RbBa3Hf3O8F3 (P4/nmm) / r²SCAN+rVV10, without spin-orbit coupling, averaged at 300 K, over all directions / avg. m_h* 1.81 m0